formula & case & functional & remark & ¹¹⁵In NMR quadrupolar coupling parameter C_Q [MHz] \\
\hline
amorphous InGaZnO4 of low density (4.75 g/cm³) & In atom (bonded to 5 O; 2.75 Å from the defect) at an O vacancy holding two H (charge +2; as one H on metal and a hydroxyl; the missing O was bonded to 1 Ga and 2 Zn; nearest metals Ga at 1.8 Å, Zn at 2.5 Å, Zn at 2.8 Å, In at 3.1 Å and Ga at 3.7 Å) & LAK on r2SCAN geometries & such values missed their lab check, which had only other elements; a learned potential made the glass & 194 \\